{"compound": "t-HfO₂ (101) slab in vacuum (P42/nmc, 6 cation layers)", "system": "Miller indices based on a 3.6 × 3.6 × 5.2 Å unit cell, unpassivated, 2 Lu_Hf + 1 V_O per 45 Å² cell, Lu in the surface cation layer", "method": "PBEsol on r²SCAN+rVV10 geometries", "remark": "the same calculation in r2SCAN+rVV10 missed its lab check; the doped film is only metastable; includes the doped film's leaving its phase with the dopants in the middle", "segregation energy from the film's middle (negative if favorable) [eV per Lu]": -0.051}